{"compound": "clean (100) surface of germanium with p(2×2) ordering of buckled dimers", "system": "Cl atom (bonded to B, and to Ge of the surface) of intact adsorbed BCl3, θ = 0.78 nm⁻²", "method": "r2SCAN+rVV10", "remark": "partly dissociated, with a bond stretched by over 18%; at best metastable, as a reacted form is lower", "bond length Cl-B [Å]": 2.13, "bond length Cl-Ge (to the surface) [Å]": 2.43, "height above the adsorbate-free surface's top heavy atom [Å]": 1.5}